formula & space group & case & functional & result \\
\hline
wurtzite AlN & P63mc & Ir on Al's site, charge 0, spin 1, about C3v symmetry, nucleus: Al with 4 N at 1.89 to 1.90 Å, 5.4 Å from the atom with the most spin, mean of 3 alike & r²SCAN on HSE06 geometries & ²⁷Al C$_Q$ 1.82 MHz; net spin within the atom's Voronoi cell 0.001 electrons \\
alpha-Al2O3 & R-3c & C on Al's site next to C on O's site, charge 0, spin 1/2, about C1 symmetry, nucleus: Al with 5 O at 1.83 to 1.98 Å and 1 C at 2.23 Å, 2.23 Å from the atom with the most spin & HSE06 & ²⁷Al C$_Q$ 3.20 MHz; EFG asymmetry (V$_{xx}$ − V$_{yy}$)/V$_{zz}$ 0.50; net spin within the atom's Voronoi cell 0.026 electrons; PAW-sphere s spin population of the atom 0.002 electrons; integrated p spin density inside the atomic PAW sphere 0.007 electrons; d-orbital spin population in the atom's PAW sphere 0.005 electrons \\